{"compound": "bare Rh(111)", "system": "reaction H2 → H* + H* (dissociative adsorption), 0.99 nm² cell", "method": "r2SCAN+rVV10", "remark": "r2SCAN+rVV10's magnetism here may be an artefact", "transition-state interatomic distance of the H–H bond broken in the reaction [angstrom]": 1.15, "minimum possible magnitude of the imaginary frequency at the saddle point [cm^-1]": 611}
{"compound": "bare a-InGaZnO4 surface", "system": "N atom (bonded to 2 C and Ta, and to Zn of the surface) of intact adsorbed Ta(NMe2)5, coverage 0.86 per nm²", "method": "r2SCAN ΔSCF on r2SCAN+rVV10 geometries", "remark": "its lab check passed, but had no case like this; one small patch, and a learned potential made the glass; partly dissociated, with a bond stretched by over 18%; at best metastable, as a reacted form is lower; a bond of the surface opens", "N 1s binding energy (referenced to the vacuum level of the adsorbate-free surface, calibrated to one measured line) [eV]": 403.69}
{"compound": "amorphous Ga2O3", "system": "O atom (bonded to 3 Ga; 3.10 Å from the defect) at an O vacancy (charge 0; the missing O was bonded to 3 Ga; nearest metals Ga at 1.5 Å, Ga at 1.7 Å, Ga at 2.2 Å, Ga at 3.3 Å and Ga at 3.5 Å)", "method": "r2SCAN meta-GGA", "remark": "such values missed their lab check; a learned potential made the glass", "oxygen-17 quadrupolar coupling C_Q [MHz]": 5.79, "η (EFG)": 0.77}
{"compound": "wurtzite AlN with Mg on 8.33% of the cation sites and Zr on 8.33% of the cation sites", "system": "(0001) film at +2% biaxial strain, one quasi-random Al40Mg4Zr4N48 cell", "method": "r2SCAN+rVV10", "remark": "not checked against measurements", "static dielectric constant in the c-plane, strain-clamped": 8.93, "static k value along c at fixed strain": 11.93}